With vdW-DF-cx, we obtain for Ga2SeTe (P3m1, #156) (P3m1 ordered phase, 0% dissimilar pairs) (remark: doubtful: it includes the strain energy of another functional's geometry) an energy per atom referenced to the P-6m2-ordered phase with 33% unlike pairs of 0.178 meV per atom. With rev-vdW-DF2, we obtain for In2SeTe (P3m1, #156) (P3m1 ordered phase, 17% dissimilar pairs) an energy per atom referenced to the P-6m2-ordered phase with 33% unlike pairs of 0.993 meV per atom.